Calculated properties

PNBrCl [Cm] (2 + 2 superlattice) was studied in PBEsol+D3(BJ), where its hole mass (harmonic mean over directions) equals 3.791 m_e.
CsRbAgCuTe2 [P-6m2] (2 + 2 superlattice) was studied in GGA-PBEsol, where its hole mass (harmonic mean over directions) equals 0.168 m_e.
SnPbO2 [Pm] (periodic 1/1 multilayer) was studied in TASK, where its hole mass (harmonic mean over directions) equals 1.107 m_e.
Ba2ZrTiO6 [P4mm] (periodic 2/2 multilayer) was studied in DFT-LDA (remark: doubtful), where its hole mass (harmonic mean over directions) equals 1.372 m_e.
Within DFT-LDA, RbHTe [P21/m] is found to have a hole mass (harmonic mean over directions) of 0.672 m_e.
Within TM, Cd2SiGeN4 [P2221] (2 + 2 superlattice) (remark: doubtful) is found to have a hole mass (harmonic mean over directions) of 3.689 m_e.
Ba2ZnHgO4 [P21/m] (periodic 2/2 multilayer) was studied in mBEEF (remark: doubtful), where its hole mass (harmonic mean over directions) equals 1.564 m_e.
Within r2SCAN meta-GGA, Sr2Y2CuAgSeSTe4 [Amm2] (periodic 1/1 multilayer) is found to have a hole mass (harmonic mean over directions) of 0.382 m_e.